DFT results

[PET-MAD-S 1.6 (machine-learned potential)] monoclinic ordered Cd0.5Mg0.5S0.2Se0.8 in Cm (remark: without LO-TO splitting): top zone-centre optical mode = 358 cm⁻¹
[DFT (PBEsol)] gallium telluride (GaTe), 2D sheet, in-plane εxx = εyy = -0.5%: calculated bandgap energy = 1.47 eV
[DFT (PBE)] monoclinic PtNi3 in C2/m, +1% axial strain in the [010] direction: volume = 12.3 A^3/atom
[PET-OMAD-S (machine-learned potential)] trigonal HfTi2C2N in P-3m1 (remark: without LO-TO splitting): top zone-centre optical mode = 685 cm⁻¹
[rev-vdW-DF2] rhombohedral InPO3 in R3m, +1.5% axial strain in the [11-20] direction: E_strain = 0.783 meV atom⁻¹, longitudinal stress in uniaxial tension (+) or compression (−) = 1.710 GPa
[DFT (PBE)] tetragonal Li2TaPO6 in P4/m, P = 2 GPa (remark: without LO-TO splitting): top zone-centre optical mode = 939 cm⁻¹
[DFT (PBEsol)] orthorhombic Sb2GaP2As in Imm2: calculated density = 5.971 g/cm3, average nearest-neighbor distance = 2.634 Å, lattice constant a = 3.877 Å, lattice parameter b = 16.41 Å, unit cell dimension c = 3.934 Å, mean distance between the antimony site and the 4 closest atoms = 2.710 Å
[DFT (PBE)] tetragonal ordered NaTa0.5Nb0.5O3 in P4/mmm, (001)-plane biaxial strain: -1%: calculated bandgap energy = 1.71 eV